Crystal & Symmetry & Case & Theory & Remark & Result \\
\hline
baddeleyite-type HfO2 & - & S at the O position adjacent to Ba at the Hf position (S_O–Ba_Hf) & HSE & - & binding energy of the complex (energy cost of separating the pair) for (Ba_Hf-S_O)× from Ba_Hf′′ + S_O•• 2.12 eV; binding energy of the complex (energy cost of separating the pair) for (Ba_Hf-S_O)′′ from Ba_Hf′′ + S_O× 0.66 eV \\
HfZrO4 & Pc & La on Zr's site next to Mg on Hf's site, an ordered alloy & r²SCAN & - & binding energy of the complex (energy cost of separating the pair) for (La_Zr-Mg_Hf)′′′ from La_Zr′ + Mg_Hf′′ -0.18 eV \\
alpha-quartz SiO2 & - & Si vacancy adjacent to Zr at the Si position (V_Si–Zr_Si) & HSE & Zr_Si–v_Si can rearrange into a lower defect & binding energy of the complex (energy cost of separating the pair) for EF = Ev + Eg/2 3.82 eV; binding energy of the complex (energy cost of separating the pair) for neutral defects 2.50 eV \\
alpha-Al2O3 & R-3c, #167 & O self-interstitial adjacent to C at the Al position (O_i–C_Al) & r²SCAN & some electrons of C_Al–O_i(-5) may be the host's own; C_Al–O_i(-5) may not be converged; the host may rearrange around C_Al(-3) & binding energy of the complex (energy cost of separating the pair) for (C_Al-O_i)′′′′′ from C_Al′′′ + O_i′′ -0.43 eV \\